{"compound": "InGa2AlO6", "space_group": "R-3", "system": "at 2.5 GPa", "method": "r2SCAN", "lattice parameter a [Å]": 5.145, "unit-cell edge length c [Å]": 13.55, "ρ [g/cc]": 6.050, "nearest-neighbor distance averaged over all atoms [Å]": 1.920, "shortest O nearest-neighbour distance [Å]": 1.891, "maximum distance from O to its first-shell neighbors [Å]": 2.175}
{"compound": "In2Ti2O7", "space_group": "C2/m", "method": "r2SCAN", "remark": "doubtful", "electron band mass [m₀]": 0.88}
{"compound": "HfTiNbPd", "space_group": "Cmm2", "method": "optPBE-vdW", "calculated E_gap [eV]": 0.00}
{"compound": "NiPt4Al5", "space_group": "P4/mmm", "method": "LDA (VWN)", "calculated E_gap [eV]": 0.00}
{"compound": "Al6P5As", "space_group": "P3m1", "system": "at 0.5 GPa", "method": "r2SCAN", "lattice parameter a [Å]": 3.886, "unit-cell edge length c [Å]": 19.04, "ρ [g/cc]": 2.612, "nearest-neighbor distance averaged over all atoms [Å]": 2.370, "shortest As nearest-neighbour distance [Å]": 2.410, "maximum distance from As to its first-shell neighbors [Å]": 2.446}
{"compound": "CsCdBiCl6", "space_group": "P312", "method": "EV93", "calculated E_gap [eV]": 4.46}
{"compound": "Sr2MnPbTe4", "space_group": "P2/m", "method": "PBEsol", "formation energy from the elements [eV atom⁻¹]": -0.86}
{"compound": "TaAuAl", "space_group": "I4mm", "method": "r2SCAN", "volume per atom [A^3/atom]": 16.5}